1. (2 1 1)-oriented ErNiCu surface (space group Imma, #74), slab: large: the study of adsorption in BEEF-vdW (on RPBE's structures) BEEF-vdW error estimate for E_ads(Cl) 0.23 eV, BEEF-vdW ensemble spread in ΔE_ads(OH) 0.30 eV, Bayesian error estimate (BEEF-vdW) for the difference in chlorine and OH adsorption energies 0.11 eV
2. (0 0 1)-oriented HfNi2Al5 surface (space group I4/mmm, #139), slab: large: the study of adsorption in BEEF-vdW (on RPBE's structures) BEEF-vdW error estimate for E_ads(Cl) 0.19 eV